Within r2SCAN+U, the Be2NiAl2GeO8(100) surface in Pmc21, no. 26 is found to have an ionization energy of 6.5 eV.